Simulation summary

* Al$_2$InGa$_9$Se$_3$S$_9$ (P31m, #157): r²SCANh (remark: doubtful: it includes the strain energy of another functional's geometry) formation energy referenced to the P3m1 phases of InGa$_3$SeS$_3$ and AlGa$_3$SeS$_3$ -7.986 meV/atom